DFT results

With r2SCAN+rVV10, we obtain for the reaction SiH(NMe2)3 → SiH(NMe2)2* + NMe2* (SiH(NMe2)3 = tris(dimethylamino)silane) at a full inhibitor layer of (dimethylamino)trimethylsilane (bound by SiMe3(NMe2) → SiC5H14N* + ½ H2; 2.0 per nm²) on clean W(110) surface (cell footprint 1.48 nm²) (remark: an unconfirmed saddle; other bonds change too; the inhibitors move aside, over an unknown barrier) a Bader charge of the reacting Si atom at the transition state of 1.49 e and a Bader charge of the reacting N atom at the transition state of -1.21 e.
Calculations on gaseous TiCl3(OAc) (name: (acetato)trichlorotitanium) with binary-encounter-Bethe (BEB) theory on Hartree-Fock orbitals with an ωB97M-V threshold (remark: not checked against measurements; Hartree-Fock's electronic state may differ from DFT's) yield a total electron-impact ionization cross section at 100 eV of 17.6 Å², a total electron-impact ionization cross section at 200 eV of 14.4 Å², a total electron-impact ionization cross section at 500 eV of 8.62 Å² and a total electron-impact ionization cross section at 1000 eV of 5.27 Å².
With one-shot HSE06 on r2SCAN+rVV10 orbitals and geometries, we obtain for an unsupported ultrathin film of rutile-phase GeO2 (P42/mnm) consisting of 6 cation planes parallel to (101) ((2×1) surface cell of 46 Å², 2 HCl adsorbed per side) (remark: not checked against measurements; sensitive to the arrangement of H; the k-mesh can miss a band edge) an electron affinity (from the bulk band edge, mean of both faces) of 5.25 eV.
Calculations on wurtzite AlN containing 16.7 at.% indium relative to total cations ((0001) epitaxial film, biaxial strain of -1%, alloy modelled by one Al40In8N48 SQS, spatially uniform P reversal passing through hexagonal BN-like layers) with PBEsol (remark: the same calculation in r2SCAN+rVV10 missed its lab check; real films switch at far lower fields) yield an intrinsic coercive field from the path's steepest slope (forward) of 43.1 MV/cm and an intrinsic coercive field from the path's steepest slope (backward) of 42.9 MV/cm.